Computed values

Q: What does RPBE//r²SCAN+rVV10 give for the reaction SiH3Cl(g) → SiH3* + Cl* (dissociative adsorption) at two neighbouring atoms of a step's edge (bare Si and bare Si) on otherwise H-covered Si(001)-(2×1) with SB steps (nonrebonded) (4.73 nm² surface cell) (remark: r2SCAN+rVV10 missed its lab check on barriers; a spin crossing wasn't calculated)?
A: The activation barrier relative to the adsorbed state is 0.42 eV, the relative energy of the transition state (zero = separated reactants) is 0.67 eV, the reverse barrier is 2.18 eV and the effective energy barrier (largest climb from any state to any later state on the path) is 0.67 eV.

Q: What does rev-vdW-DF2//r²SCAN+rVV10 give for the reaction O-H* + PCl3 → O-PCl2* + HCl on OH-terminated amorphous SiO2 (4.1 OH nm⁻²) (1.45 nm² supercell) (remark: r2SCAN+rVV10 missed its lab check on barriers; one patch of a glass that a learned potential made; the slab has a lower form)?
A: The activation energy from the adsorbed state is 1.31 eV and the ΔETS (vs. separated reactants) is 0.73 eV.